DFT results

Within r2SCAN meta-GGA, a Zn atom occupying a Pt lattice site (Zn_Pt) (4-fold site) in platinum silicide Pt2Si (P31m) (1 out of 18) is found to have an energy of substitution of 0.99 eV.
The (110) surface of Na5Cl4Br (C2/m) (3.8 Å film) was studied in HSE06 hybrid DFT, where its mean nearest-neighbour distance equals 2.652 angstrom, its film thickness (nucleus to nucleus) equals 2.829 angstrom and its shortest interatomic distance equals 2.599 angstrom.
Within r2SCAN meta-GGA, the (010) surface of Ba2SrPd (Immm) (9.1 Å film) is found to have a DOS within ~0.2 eV of EF of 1.070 states/eV per atom.
Within r2SCAN meta-GGA, a (11-20)-oriented Pb4MgS2Se3 surface (R3m) (t_film = 6.2 Å) (remark: doubtful: the cells may differ in a second way, such as a distortion that only some of them made, so their differences needn't come from the stated change) is found to have a specific surface energy of 0.51 J m-2.
Within DFT-LDA, the (100) surface of calcium yttrium silver sulfide CaYAgS3 (P21/m) (t_film = 21.9 Å) is found to have a calculated electronic band gap of 0.74 eV.
Within HSE06 hybrid DFT, the (001) surface of manganese cobalt silicide Mn5Co6Si (Immm) (t_film = 11.9 Å) is found to have a calculated electronic band gap of 0.00 eV.
The (001) surface of NiAu2 (C2/m) (20.1 Å film) was studied in r2SCAN meta-GGA, where its DOS within ~0.2 eV of EF equals 0.589 states/eV per atom, its spin polarisation of the electronic states near the Fermi level equals -48.58 % and its maximum spin magnetic moment on a single atom equals 0.655 Bohr magnetons.
Within AM05, the (101) surface of indium gallium telluride InGa2Te4 (I-42m) (t_film = 10.9 Å) is found to have an E_vac − E_VBM of 4.69 eV.
A neutral Cu vacancy (V_Cu) in strontium copper fluoride SrCuF4 (I4/mcm) (24-atom host supercell) was studied in HLE17, where its net magnetic moment of the simulation cell (spin only) equals 3 Bohr magnetons and its maximum spin magnetic moment on a single atom equals 0.988 Bohr magnetons.
Within SCAN+rVV10, a (010)-oriented AlGa5P4As2 surface (Cm) (t_film = 17.5 Å) is found to have a calculated electronic band gap of 1.24 eV.
The (10-10) surface of hafnium indium nitride Hf6In2N (P-3m1) (t_film = 10.8 Å) was studied in HSE06 hybrid DFT (remark: doubtful: it includes the strain energy of another functional's geometry), where its specific surface energy equals 1.61 J m-2.
A neutral As interstitial (As_i) in Co4AsSb3 (Pmm2) (32-atom host supercell) was studied in BLYP (remark: doubtful: a label or description may not fit the structure that was computed), where its DOS within ~0.4 eV of EF equals 0.685 states/eV per atom.